{"formula": "Cr3Si-type Ti₃Pt", "case": "Nb-on-Ti substitution, sublattice concentration 1/24", "xc": "HSE06 hybrid DFT", "density of states N(E) averaged over approximately E_F ± 0.4 eV [states/eV per atom]": 0.809}
{"formula": "(100)-oriented UBN surface", "sg": "#63", "case": "3.5 Å slab", "xc": "PBEsol+SOC", "remark": "doubtful: it includes the strain energy of another functional's geometry", "surface energy per unit area [J/m²]": 2.7}
{"formula": "K2PtSb2", "sg": "Cmcm", "case": "(100) surface, 10.3 Å film", "xc": "GGA-PBEsol", "workfunction [eV]": 3.3}
{"formula": "(101̄0)-oriented ScV₂B₆ surface", "sg": "#191", "case": "9.1 Å slab", "xc": "GGA-PBEsol", "density of states N(E) averaged over approximately E_F ± 0.2 eV [states/eV per atom]": 0.351}
{"formula": "MgZnBi", "case": "neutral Mg-on-Zn antisite in a sheet, 24-atom cell, from the pure elements", "xc": "HSE06 hybrid DFT", "remark": "doubtful: it includes the strain energy of another functional's geometry", "E_f [eV]": -0.1}
{"formula": "WRu₅", "case": "(101̄0)-cut slab, t_film ≈ 8 Å, surface ∥ parent {11-20}_hex, Cu replacing the outermost Ru", "xc": "GGA-PBEsol", "workfunction [eV]": 5.0}
{"formula": "(110)-oriented LaYAgZn surface", "sg": "#99", "case": "7.7 Å slab", "xc": "HISS+SOC", "workfunction [eV]": 3.2}
{"formula": "Pd₇Sn₈", "sg": "#10", "xc": "DFT-LDA", "remark": "doubtful: it includes the strain energy of another functional's geometry", "ΔH_f [eV/atom]": -0.5}
{"formula": "ordered In₀.₇₅Ga₀.₂₅As", "sg": "#221", "xc": "r2SCAN meta-GGA", "density of states N(E) averaged over approximately E_F ± 0.4 eV [states/eV per atom]": 0.472}
{"formula": "HfMoSb₄", "sg": "#8", "case": "Sn-on-Sb substitution (next to 3 Hf and 2 Mo), sublattice concentration 1/32", "xc": "HSE06 hybrid DFT", "computed electronic gap between occupied and empty levels [eV]": 0.000}
{"formula": "(010)-oriented CuSbS surface", "sg": "#62", "case": "7.9 Å slab", "xc": "SevenNet-0 (machine-learned potential)", "surface energy per unit area [J/m²]": 0.2}
{"formula": "(110)-oriented Hf₅Pd₃ surface", "sg": "#123", "case": "6.9 Å slab", "xc": "HSE06 hybrid DFT", "computed band gap [eV]": 0.0}
{"formula": "(010)-oriented double perovskite La₂NiTiO₆ surface", "case": "8.3 Å slab", "xc": "r2SCAN meta-GGA", "surface energy per unit area [J/m²]": 1.3}
{"formula": "AgGa₃Al", "sg": "#186", "xc": "r2SCAN meta-GGA", "remark": "doubtful: it includes the strain energy of another functional's geometry", "ΔH_f [eV/atom]": 0.1}
{"formula": "V₂CS", "sg": "#166", "xc": "HSE06 hybrid DFT", "computed band gap [eV]": 0.0}
{"formula": "Hf₅ZrMnZn₅", "sg": "#44", "xc": "r2SCAN meta-GGA", "volume per atom [Å³ per atom]": 17}
{"formula": "Ba5SnS6", "sg": "C2/m", "case": "neutral Ba interstitial, 36-atom cell, from the pure elements", "xc": "optB88-vdW", "E_f [eV]": 0.2}
{"formula": "Ta₂Nb₅Co₆", "sg": "#166", "xc": "GGA-PBEsol", "density of states N(E) averaged over approximately E_F ± 0.4 eV [states/eV per atom]": 1.079, "modulus of rigidity (Hill average) [GPa]": 107.2, "Hill-averaged Young's modulus [GPa]": 279.5, "C11 [GPa]": 405.9, "C12 [GPa]": 142.3, "C13 [GPa]": 159.0}
{"formula": "HfPdCu", "sg": "P4/nmm", "case": "Co substituting for Pd, 1 in 8", "xc": "HSE06 hybrid DFT", "density of states N(E) averaged over approximately E_F ± 0.4 eV [states/eV per atom]": 0.286}
{"formula": "Rb₂NaVF₆", "sg": "#225", "case": "neutral Rb-site vacancy, 30-atom supercell", "xc": "AM05", "density of states N(E) averaged over approximately E_F ± 0.4 eV [states/eV per atom]": 0.434, "spin polarization near the Fermi level [%]": 100, "cell spin magnetic moment [μB]": 5, "largest local magnetic moment (spin contribution) [μB]": 1.634}
{"formula": "(100)-oriented Sc₂RuZn₄ surface", "sg": "#129", "case": "13.4 Å slab", "xc": "PET-OMat-S (machine-learned potential)", "surface energy per unit area [J/m²]": 1.3}
{"formula": "Ti3RuPd4", "sg": "P4/mmm", "xc": "HSE06 hybrid DFT", "computed band gap [eV]": 0.0}
{"formula": "La3Co3Ni3As5P", "sg": "P1", "case": "middle pair", "xc": "r²SCAN+rVV10", "density of states N(E) averaged over approximately E_F ± 0.4 eV [states/eV per atom]": 0.556}
{"formula": "Ti₃MoRu₂", "sg": "#123", "case": "Au-on-Ru substitution, sublattice concentration 1/8", "xc": "r2SCAN meta-GGA", "substitutional energy [eV]": 0.8}
{"formula": "CrCoPt₂", "sg": "#123", "xc": "r2SCAN meta-GGA", "remark": "doubtful: the cell isn't fully relaxed", "net magnetic moment μ [μ_B/atom]": 1.3}
{"formula": "MgAg5Zn", "sg": "P4/mmm", "case": "neutral Ag vacancy (12-fold site), 28-atom cell, from the pure elements", "xc": "HSE06 hybrid DFT", "remark": "doubtful: it includes the strain energy of another functional's geometry", "E_f [eV]": 0.8}
{"formula": "ZrPtSi", "sg": "#157", "case": "Bi-on-Si substitution (next to 3 Pt and 6 Zr), sublattice concentration 1/9", "xc": "HSE06 hybrid DFT", "computed electronic gap between occupied and empty levels [eV]": 0.000}
{"formula": "In₄Al₇GeAs₁₀Sb₂", "sg": "#156", "case": "pair arrangement: intermediate", "xc": "GGA-PBEsol", "remark": "doubtful: the reference from which the result counts may be unsound", "pair association energy (negative favors association) [eV]": -0.058}
{"formula": "Ru₄Cu₃O₁₂", "sg": "#204", "case": "S-on-O substitution, sublattice concentration 1/24", "xc": "DFT-LDA", "remark": "doubtful: it includes the strain energy of another functional's geometry", "substitutional energy [eV]": 2.9}
{"formula": "InGa₂P₂Sb", "sg": "#8", "case": "neutral antisite Sb on the In sublattice, 36 atoms per supercell, pure elements as reference", "xc": "vdW-DF-cx", "remark": "doubtful: it includes the strain energy of another functional's geometry", "E_f [eV]": 1.9}
{"formula": "LaRhGa5", "sg": "P4/mmm", "case": "Zn substituting for Ga (12-fold site), 1 in 20", "xc": "HSE12s", "density of states N(E) averaged over approximately E_F ± 0.4 eV [states/eV per atom]": 0.261}
{"formula": "YAu8Al2", "sg": "C2/m", "case": "La substituting for Y, 1 in 4", "xc": "r²SCAN+SOC", "density of states N(E) averaged over approximately E_F ± 0.4 eV [states/eV per atom]": 0.286}